DFT results

Compound  Space group  Case  Functional  ⁷³Ge quadrupolar coupling constant [MHz]  net spin within the atom's Voronoi cell [electrons]
rutile GeO2  P42/mnm  Cu on Ge's site, charge -1, spin 1, about D2h symmetry, nucleus: Ge with 6 O at 1.84 to 1.92 Å, 2.85 Å from the atom with the most spin, mean of 2 alike  PBEsol on HSE06 geometries  -21.8  0.001
α-quartz SiO2  -  defect pair of a B dopant on a Si site and a Ge dopant on a Si site, charge 0, spin 1/2, about C1 symmetry, nucleus: Ge with 4 O at 1.72 to 1.77 Å, part of the defect, 1.77 Å from the atom with the most spin  PBEsol on HSE06 geometries  -9.20  -0.007